Simulation summary

- Mg4CuAg3Sb4 (space group P-43m): HSE06 (remark: without scattering by electrons; metallic, and in good metals electrons carry most of the heat; the lattice part leaves out scattering by electrons, so may be too high) a-axis lattice thermal conductivity at 300 K (BTE, HSE06) 2.45 W m-1 K-1, HSE06-BTE κl ∥ b at 300 K 2.45 W m-1 K-1, phonon thermal conductivity along c at 300 K from Boltzmann transport calculations with the HSE06 hybrid functional 2.45 W m-1 K-1, directionally averaged lattice thermal conductivity κL of the isotopically pure crystal at 300 K from the HSE06 phonon BTE 2.46 W m-1 K-1, lattice thermal conductivity along the most conductive direction at 300 K from the Boltzmann transport equation with HSE06 2.45 W m-1 K-1
- β-gallium(III) oxide (space group C2/m, No. 12): HSE06 a-axis lattice thermal conductivity at 300 K (BTE, HSE06) 12.56 W m-1 K-1, HSE06-BTE κl ∥ b at 300 K 20.67 W m-1 K-1, phonon thermal conductivity along c at 300 K from Boltzmann transport calculations with the HSE06 hybrid functional 15.57 W m-1 K-1, phonon MFP at 50% of cumulative κL at 300 K from the HSE06 Boltzmann transport equation 67.4 nm, directionally averaged lattice thermal conductivity κL of the isotopically pure crystal at 300 K from the HSE06 phonon BTE 16.49 W m-1 K-1, 4ph share of the total scattering rate of heat-carrying phonons at 300 K (HSE06 phonon BTE) 5.7 %; vs observed: thermal conductivity 21 W/(m K) (β), thermal conductivity 0.2 W/(cm K) (β)
- HfZrTa2O9 (space group C2/m, No. 12): HSE06 a-axis lattice thermal conductivity at 300 K (BTE, HSE06) 3.53 W m-1 K-1, HSE06-BTE κl ∥ b at 300 K 6.61 W m-1 K-1, phonon thermal conductivity along c at 300 K from Boltzmann transport calculations with the HSE06 hybrid functional 2.57 W m-1 K-1, phonon MFP at 50% of cumulative κL at 300 K from the HSE06 Boltzmann transport equation 13.4 nm, directionally averaged lattice thermal conductivity κL of the isotopically pure crystal at 300 K from the HSE06 phonon BTE 4.26 W m-1 K-1, 4ph share of the total scattering rate of heat-carrying phonons at 300 K (HSE06 phonon BTE) 11.5 %